DFT results

Calculations on gaseous TaF5(OH2)⁻ (doublet, anion of: aquapentafluorotantalum) with ωB97X-D3(BJ) yield a shortest center-to-ligand Ta-F distance of 1.923 Å, a max. central atom-ligand distance d(Ta-F) of 2.039 Å, a Ta-O internuclear distance of 2.377 Å, a θ_min(F–Ta–F) of 85 degrees, a ∠(F–Ta–F)_max of 173 degrees and a F-Ta-O bond angle (min.) of 70 degrees.
Calculations on gaseous TaF4(NH2) with PBE0-D3(BJ) yield a shortest Ta–F bond distance between the central atom and a ligand of 1.857 Å, a longest Ta-F bond length, centre to ligand of 1.877 Å, a Ta-L bond length (L bound through N) of 1.941 Å, an IAO net atomic charge on the central tantalum atom of 2.13 e and a QTAIM charge on the central Ta of 3.14 e.
Calculations on gaseous TaF5(thf) (thf: tetrahydrofuran) with PBE0-D3(BJ) yield a shortest Ta–F bond distance between the central atom and a ligand of 1.846 Å, a longest Ta-F bond length, centre to ligand of 1.883 Å, a Ta-L bond length (L bound through O) of 2.193 Å, an IAO net atomic charge on the central tantalum atom of 2.21 e and a QTAIM charge on the central Ta of 3.29 e.
With PBE0-D3(BJ), we obtain for gaseous TaF5(NH2Me) a shortest Ta–F bond distance between the central atom and a ligand of 1.853 Å, a longest Ta-F bond length, centre to ligand of 1.881 Å, a Ta-L bond length (L bound through N) of 2.311 Å, an IAO net atomic charge on the central tantalum atom of 2.20 e and a QTAIM charge on the central Ta of 3.26 e.
With ωB97X-D3(BJ), we obtain for gaseous TaF4(OiPr)⁺ (doublet, cation of: tetrafluoro(isopropoxo)tantalum) a shortest center-to-ligand Ta-F distance of 1.827 Å, a max. central atom-ligand distance d(Ta-F) of 1.840 Å, a Ta-O internuclear distance of 2.110 Å, a θ_min(F–Ta–F) of 94 degrees, a ∠(F–Ta–F)_max of 122 degrees and a F-Ta-O bond angle (min.) of 83 degrees.
Calculations on gaseous TaF3Cl2⁺ (doublet, cation of: dichlorotrifluorotantalum) with ωB97X-D3(BJ) yield a shortest center-to-ligand Ta-F distance of 1.808 Å, a max. central atom-ligand distance d(Ta-F) of 1.821 Å, a shortest center-to-ligand Ta-Cl distance of 2.364 Å, a max. central atom-ligand distance d(Ta-Cl) of 2.413 Å, a Cl–Ta–Cl valence angle of 65 degrees and a Cl-Ta-F bond angle (min.) of 88 degrees.
With PBE0-D3(BJ), we obtain for gaseous TaF5(NMe3) a shortest Ta–F bond distance between the central atom and a ligand of 1.852 Å, a longest Ta-F bond length, centre to ligand of 1.884 Å, a Ta-L bond length (L bound through N) of 2.376 Å, an IAO net atomic charge on the central tantalum atom of 2.19 e and a QTAIM charge on the central Ta of 3.25 e.
Calculations on gaseous TaF4(OH) (name: tetrafluoro(hydroxo)tantalum) with ωB97X-D3(BJ) yield a shortest center-to-ligand Ta-F distance of 1.862 Å, a max. central atom-ligand distance d(Ta-F) of 1.893 Å, a Ta-O internuclear distance of 1.874 Å, a θ_min(F–Ta–F) of 89 degrees, a ∠(F–Ta–F)_max of 178 degrees and a F-Ta-O bond angle (min.) of 91 degrees.
With ωB97X-D3(BJ), we obtain for gaseous TaF5(NH3)⁻ (doublet, anion of: amminepentafluorotantalum) a shortest center-to-ligand Ta-F distance of 1.940 Å, a max. central atom-ligand distance d(Ta-F) of 2.023 Å, a Ta-N internuclear distance of 2.327 Å, a θ_min(F–Ta–F) of 88 degrees, a ∠(F–Ta–F)_max of 176 degrees and a F-Ta-N bond angle (min.) of 79 degrees.
Calculations on gaseous TaF5(PMe3) with PBE0-D3(BJ) yield a shortest Ta–F bond distance between the central atom and a ligand of 1.863 Å, a longest Ta-F bond length, centre to ligand of 1.885 Å, a Ta-L bond length (L bound through P) of 2.705 Å, an IAO net atomic charge on the central tantalum atom of 2.10 e and a QTAIM charge on the central Ta of 3.19 e.
Calculations on gaseous TaF5 with PBE0-D3(BJ) yield a shortest Ta–F bond distance between the central atom and a ligand of 1.839 Å, a longest Ta-F bond length, centre to ligand of 1.873 Å, an IAO net atomic charge on the central tantalum atom of 2.27 e and a QTAIM charge on the central Ta of 3.25 e.